{"compound": "Ba4Bi2O", "space_group": "I4mm", "method": "r2SCAN meta-GGA", "theoretical band gap [eV]": 0.92}
{"compound": "CoFe5Ge6", "space_group": "P2/m", "method": "r2SCAN meta-GGA", "net spin moment [μB per atom]": 0.00}
{"compound": "CoCuO3", "space_group": "R-3", "method": "r2SCAN meta-GGA", "ΔEf [eV atom⁻¹]": -0.98}
{"compound": "TiTlF5", "space_group": "I2_12_12_1", "method": "r²SCAN+U", "net spin moment [μB per atom]": 0.00}
{"compound": "Ni2Co2EuB4", "space_group": "P-4", "method": "DFT (PBE)", "net spin moment [μB per atom]": 0.01}
{"compound": "manganese(III) fluoride", "space_group": "C2/c", "method": "r²SCAN+rVV10", "largest local moment [μ_B]": 3.31, "μ_0M_s [T]": 0.94, "magnitude of the spin polarization at the Fermi level [%]": 100, "energy advantage of parallel spin alignment over the best alternative arrangement [meV per magnetic atom]": 21, "measured": "ordered moment 4 μB (monoclinic, for Mn, 4.2 K)"}
{"compound": "Ir7V2", "space_group": "Cmmm", "method": "DFT (PBE)", "net spin moment [μB per atom]": 0.00}
{"compound": "lithium antimonate", "space_group": "Fddd", "method": "HSE06 hybrid DFT", "theoretical minimum direct band gap [eV]": 4.64}
{"compound": "PmPd2Bi", "space_group": "Fm-3m", "method": "r2SCAN meta-GGA", "atomic volume [Å³/atom]": 21.3}
{"compound": "TiCl2F", "space_group": "P4_2/mmc", "method": "r²SCAN+U+rVV10", "exfoliation energy [meV/Å^2]": 3.8}
{"compound": "phosphorus tribromide", "space_group": "Pnma", "method": "HSE06 hybrid DFT", "theoretical minimum direct band gap [eV]": 4.18}
{"compound": "Re2Ti2SrBa3O12", "space_group": "I-42d", "method": "r2SCAN meta-GGA", "D_calc [g cm⁻³]": 7.53, "atomisation energy per atom [eV atom⁻¹]": 6.20}
{"compound": "FeC2N2", "space_group": "P4_2/mnm", "method": "r2SCAN meta-GGA", "ΔEf [eV atom⁻¹]": 0.40}
{"compound": "PbFCl-type lanthanum fluoride selenide", "space_group": "P4/nmm", "method": "r2SCAN meta-GGA", "D_calc [g cm⁻³]": 6.35, "formation energy ΔEcp relative to the most competing phases [meV per atom]": 8, "atomisation energy per atom [eV atom⁻¹]": 5.78}
{"compound": "AuCs2As", "space_group": "Cmcm", "method": "r2SCAN meta-GGA", "D_calc [g cm⁻³]": 6.04, "formation energy ΔEcp relative to the most competing phases [meV per atom]": -126, "atomisation energy per atom [eV atom⁻¹]": 2.53}
{"compound": "Y4B3C13", "space_group": "Pm", "method": "DFT (PBE)", "ΔEf [eV atom⁻¹]": -0.18}